Calculated properties

With rVV10, we obtain for TlAlSSe [Pm] a calculated E_gap of 0.00 eV.
Calculations on CS14 [R-3m, No. 166] (external pressure of 6 GPa) with RS-DDH yield a calculated E_gap of 3.30 eV.
Calculations on ScInN2 [R3m] (-0.75% uniaxial strain along [0001]) with rSCAN yield a calculated E_gap of 1.60 eV.
With HSE, we obtain for VLa2CdO6 [R-3, No. 148] (in the MgLa2VO6 lattice) a calculated E_gap of 2.73 eV.